First-principles data

formula  space group  case  measured  theory  result
tungsten sulfoselenide  P3̄m1  -1.2% uniaxial strain along [1-100]  -  GFN1-xTB (tight binding)  mean electron effective mass 0.58 m_e
titanium nitride  -  -1% biaxial strain in the (001) plane  -  PET-OMAD-S (machine-learned potential)  energy relative to the unstrained cell 3.974 meV/atom; mean in-plane stress, positive in tension -7.018 GPa
LuGaPAs  Pmm2  -0.8% biaxial strain in the (010) plane  -  PBEsol  longest distance from Lu to its first shell of neighbours 2.683 Å; strain normal to the (010) plane 0.749 %
Ga2AlPAs2  Cm  -2% biaxial strain in the (001) plane  -  PBEsol  lattice constant a 12.85 Å; lattice constant b 3.876 Å; lattice constant c 5.666 Å; density 4.505 g/cm³; mean distance to the nearest neighbour 2.373 Å; shortest distance from Ga to its first shell of neighbours 2.349 Å
10H-SiC  P3m1  -  SiC (3C, F-43m): smallest direct gap 6.0 eV (298 K)  HSE06@PBE  calculated smallest direct gap 4.191 eV
WS2  -  sheet, +4.8% biaxial strain in its plane  -  PBE  energy relative to the unstrained cell 67.47 meV/atom; mean in-plane stress, positive in tension 7.013 N/m
Hg₂MgSeTe₂  P3m1  -  -  r2SCAN  elastic constant C44 11.96 GPa; Poisson's ratio (Hill average) 0.357; longitudinal speed of sound in a polycrystal 3.040 km/s; transverse speed of sound in a polycrystal 1.435 km/s; elastic Debye temperature 150.2 K
ZnCl2  -  sheet, +1% biaxial strain in its plane  -  PBE+D3(BJ)  ionization energy 8.0 eV